Simulation summary

crystal & system & functional & remark & result \\
\hline
pristine TiN(100) & surface Ti atom (bonded to 5 N, and to Si of the adsorbate; level with the adsorbate-free surface's top heavy atom) beside the adsorbed product of the step SiH3(NiPr2) → SiH3* + NiPr2*, at a coverage of 0.86/nm² & RPBE ΔSCF on r2SCAN+rVV10 geometries & its lab check passed, but had no case like this; its calibration, in a metal, may not carry over; the product may have lower forms & Ti 2p3/2 core-level binding energy relative to E_F (calibrated against one experimental peak) 454.85 eV \\
bare (101) surface of anatase TiO2 & surface Ti atom (bonded to 5 O, and to S of the adsorbate; 0.8 Å below the adsorbate-free surface's top heavy atom) beside intact adsorbed BuSH, at a coverage of 0.86/nm² & PBEsol ΔSCF on r2SCAN+rVV10 geometries & its lab check passed, but had no case like this; its calibration, in a metal, may not carry over; less sure for a transition metal in a compound & Ti 2p3/2 binding energy (referenced to the vacuum level of the adsorbate-free surface, calibrated to one measured line) 462.84 eV \\